Crystal, Space group, System, Theory, Result
orthorhombic potassium stannate, #62, "neutral O vacancy (V_O) (next to 1 Sn), vs. pure elements, 24 atoms/cell", GGA-PBEsol, formation enthalpy 2.82 eV
trigonal Mo2SSeTe2, #156, "P substitutional on Te (P_Te) (site 1 of 2), substitution level 1/8", PBE+D3(BJ), cell parameter a 3.341 Å; c-axis lattice parameter 12.78 Å; ⟨d⟩ from the doped site to its 3 NNs 2.451 Å; volume change per atom -2.114 %
tetragonal PbSn3O4, #99, -, PBE+D3(BJ), cell parameter a 5.486 Å; c-axis lattice parameter 4.838 Å; mass density 7.153 g/cm³; mean distance to the closest neighbouring atom 2.249 Å; avg. interlayer spacing 4.838 Å
cubic CrMo3, #225, -, GGA-PBE, volume 14.8 Å^3/atom